Calculated properties

When tetragonal MoRu$_3$Si$_2$ [P4/mmm] is calculated with DFT-r2SCAN, the mean density of states in a window of roughly ±0.2 eV centred on E$_F$ is 0.369 states/eV per atom, the Hill-averaged shear modulus G$_H$ is 136.3 GPa, the modulus of elasticity (Hill average) is 353.5 GPa, the elastic tensor component C$_{11}$ is 541.0 GPa, the elastic tensor component C$_{12}$ is 136.5 GPa and the elastic tensor component C$_{13}$ is 198.8 GPa.
We ran PET-OMat-S (machine-learned potential) on monoclinic FeCo$_3$Pt [P2$_1$/m] and found that its Hill-averaged shear modulus G$_H$ is 74.09 GPa, its modulus of elasticity (Hill average) is 195.0 GPa, its Voigt-Reuss-Hill Poisson ratio ν$_{VRH}$ is 0.316, its polycrystalline longitudinal sound velocity is 4.851 km s⁻¹, its aggregate shear-wave velocity V$_S$ is 2.517 km s⁻¹ and its elastic Debye temperature θ$_D$ is 364.9 K.